First-principles data

crystal	symmetry	system	theory	remark	result
ordered K₀.₇₅Na₀.₂₅	Fm3̄m	-	GGA-PBE	-	bulk modulus 7 GPa
(110)-oriented ordered Sc₀.₅Al₀.₅N surface	P4/mmm	12.9 Å film	GGA-PBEsol	-	E_vac − E_CBM 2.52 eV
FeNi2	I4/mmm	(110) surface, 8.9 Å film	DFT-LDA	doubtful	near-EF spin polarization -70.08 %
1T-stannic selenide	P3̄m1	nanosheet, 3 layers	PBE+D3(BJ)	-	cleavage energy Ecl 0.38 J m-2
NbNiAl₂	I4̄m2	-	DFT-LDA	-	calculated band gap Eg 0.00 eV
SrMgO2	Pnma	-	SevenNet-l3i5 (machine-learned potential)	-	volume per atom 13.7 Å³/atom
ordered Sn₀.₅Ge₀.₅S₂	P2/m	-	PBE+D3(BJ)	-	volume per atom 20.9 Å³/atom
(112̄0)-oriented AlB₃N₄ surface	P3m1	6.8 Å film	LAK	doubtful: it includes the strain energy of another functional's geometry	surface formation energy 0.95 J m-2
Ba₂YScSe₅	Cmc2₁	-	GGA-PBEsol	-	enthalpy of formation -1.93 eV atom⁻¹
AuCu₃Sn₄	P2/m	neutral antisite Sn on the Cu sublattice (site 1 of 3), 32-atom cell, from the pure elements	PET-OMAD-S (machine-learned potential)	-	formation energy 0.79 eV
(010)-oriented orthorhombic stannous sulfide surface	Pnma	8.1 Å film	GGA-PBE	-	surface formation energy 0.33 J m-2
ordered Hf₀.₂₅Zr₀.₇₅N	Pm3̄m	Ta atom occupying a Hf lattice site, 1 in 4	GGA-PBE	-	mean density of states in a window of roughly ±0.4 eV centred on EF 0.309 states/eV per atom